Simulation summary

Formula	Symmetry	System	Theory	QTAIM charge of the P atom with the defect in the +3 charge state [e]	QTAIM charge of the P atom with the defect in the +2 charge state [e]	QTAIM charge of the P atom with the defect in the 0 charge state [e]	QTAIM charge of the P atom with the defect in the -1 charge state [e]
ordered ZnSe0.25S0.75	P-43m	P at an interstitial site, ordered alloy	r2SCAN	0.69	0.40	0.10	-0.34